First-principles data

Formula & Symmetry & Functional & Volume [A^3/atom] \\
\hline
Mg2GeTe4 & Pnma & r²SCAN & 30.8 \\